Computed values

formula & symmetry & system & theory & remark & result \\
\hline
ordered PbSe₀.₅Te₀.₅ & R3̄m & - & GGA-PBE & doubtful: it includes the strain energy of another functional's geometry & formation energy -0.49 eV per atom \\
NiIn4 & Ccce & +2% biaxial strain in the (001) plane & GGA-PBE & - & lattice constant a 6.387 Å; lattice constant b 12.44 Å; lattice constant c 6.182 Å; density 7.003 g/cm³; mean distance to the nearest neighbour 2.727 Å; shortest distance from In to its first shell of neighbours 2.727 Å \\
TiSiO4 & F-43m & - & AM05 & - & electron effective mass 3.71 electron masses \\
TiNbCo₄Al₂ & P4/mmm & - & revTPSS & doubtful: it includes the strain energy of another functional's geometry & formation energy -0.53 eV per atom \\
Ba4Co2O7 & Cmce & - & r²SCAN & - & largest spin moment on one atom 2.810 μB \\
Cr2O3S3 & Cmmm & - & GGA-PBEsol & without LO-TO splitting & highest zone-center phonon 813 cm⁻¹ \\
Ni₃AuSi₆ & R3̄m & - & GGA-PBE & - & formation energy -0.33 eV per atom \\
LaAlO3 & I4/mcm & +1.5% shear strain between [110] and [001] & GGA-PBEsol & - & electron effective mass 0.62 electron masses \\